[PBEsol] monoclinic La3MnRu5Sb6 in P2, distant dopant pair: density of states within about 0.4 eV of the Fermi energy = 0.746 states/eV per atom, spin polarization near EF = -13.04 %, cell spin magnetic moment = 4.937 μ_B, largest atomic spin magnetic moment = 2.821 μ_B
[HISS] cubic V6IrGa in Pm-3, Ga-site Ge (Ge_Ga), 1-in-4 replacement: density of states within about 0.4 eV of the Fermi energy = 0.589 states/eV per atom
[HSE06] SrPb3 in Pm-3m: density of states within about 0.4 eV of the Fermi energy = 0.331 states/eV per atom
[r2SCAN] NiAuSnSb in P3m1, Ga substituting for Sn, 1 in 9: density of states within about 0.4 eV of the Fermi energy = 0.422 states/eV per atom
[HSE06] trigonal barium disilicide, Ba-site Sc (ScBa), 25% Sc doping: density of states within about 0.4 eV of the Fermi energy = 0.226 states/eV per atom
[mBEEF] A15 chromium, Ru at a substitutional site (RuCr) (12-fold site), 1-in-32 replacement: density of states within about 0.4 eV of the Fermi energy = 0.758 states/eV per atom
[HSE06] SrNi3Si2 in P63/mmc, neutral Ni-on-Si antisite, 36-atom cell: density of states within about 0.4 eV of the Fermi energy = 0.356 states/eV per atom
[HSEsol] Ni3Ge in P63/mmc, neutral Ni-on-Ge antisite, 24-atom cell: density of states within about 0.4 eV of the Fermi energy = 0.367 states/eV per atom, spin polarization near EF = -25.90 %, largest atomic spin magnetic moment = 1.130 μ_B
[LDA] rhombohedral Y2Rh3Au in R-3m: density of states within about 0.4 eV of the Fermi energy = 0.805 states/eV per atom
[r²SCAN+SOC] rhombohedral Hf2Nb2VC5 in R3m, vanadium-site W (W_V), 1-in-4 replacement: density of states within about 0.4 eV of the Fermi energy = 0.293 states/eV per atom
[r2SCAN] RuNiGe4 in I4/mcm, Ga substituting for Ge, 12.5% Ga: density of states within about 0.4 eV of the Fermi energy = 0.391 states/eV per atom
[r²SCAN+SOC] tetragonal Au3Ag2 in I4/mmm, neutral native Ag interstitial (Ag_i), 25-site supercell: density of states within about 0.4 eV of the Fermi energy = 0.245 states/eV per atom
[AM05] orthorhombic LiLaGe2 in Pnma, neutral Li vacancy defect (VLi), 32-site supercell: density of states within about 0.4 eV of the Fermi energy = 0.292 states/eV per atom
[HSE06] YRu2Ga2C in P4/mmm, Ag substituting for Ru, 1 in 8: density of states within about 0.4 eV of the Fermi energy = 0.330 states/eV per atom
[r2SCAN] monoclinic FePd6Zn5 in C2/m, neutral Zn vacancy defect (VZn) (next to 8 Pd and 4 Zn), 24-site supercell: density of states within about 0.4 eV of the Fermi energy = 0.335 states/eV per atom, spin polarization near EF = -32.34 %, cell spin magnetic moment = 7.543 μ_B, largest atomic spin magnetic moment = 3.436 μ_B
[HSE06] rhombohedral Nb2AuC in R-3m: density of states within about 0.4 eV of the Fermi energy = 0.426 states/eV per atom
[HSE06] orthorhombic LaSmRh4Si4 in Cmmm: density of states within about 0.4 eV of the Fermi energy = 0.384 states/eV per atom, spin polarization near EF = 17.51 %
[r²SCAN+D3(BJ)-ATM] famatinite-type Cu3SbSe4: density of states within about 0.4 eV of the Fermi energy = 0.323 states/eV per atom
[r²SCAN+rVV10] tetragonal MnFe4Ni15 in P4/mmm: density of states within about 0.4 eV of the Fermi energy = 0.568 states/eV per atom, spin polarization near EF = -47.49 %, largest atomic spin magnetic moment = 3.648 μ_B
[HSE06] Au2Ag7 in P-31m, Pt substituting for Ag (next to 10 Ag and 2 Au), 1 in 21 (remark: doubtful): density of states within about 0.4 eV of the Fermi energy = 0.221 states/eV per atom
[r²SCAN+D3(BJ)] HfTiSe2Te2 in P3m1, I substituting for Te (site 2 of 4), 1 in 12: density of states within about 0.4 eV of the Fermi energy = 0.422 states/eV per atom
[HSE12] PdCu4In in F-43m, Sn substituting for In, 1 in 4: density of states within about 0.4 eV of the Fermi energy = 0.245 states/eV per atom
[optPBE-vdW] tetragonal Mg2MoPd9 in P4/mmm, Mg-site Cd (CdMg), 1-in-8 replacement: density of states within about 0.4 eV of the Fermi energy = 0.788 states/eV per atom
[HISS] D022 titanium trialuminide, Ti-site vanadium, 1-in-9 replacement: density of states within about 0.4 eV of the Fermi energy = 0.309 states/eV per atom